First-principles data

Task: estimate the HSEsol result for Nb10SnPb (C2/m, No. 12).
Answer: volume 18 Å³ per atom

Q: What does rVV10 give for GaAl5P5As (Cm, No. 8)?
A: The volume is 21 Å³ per atom.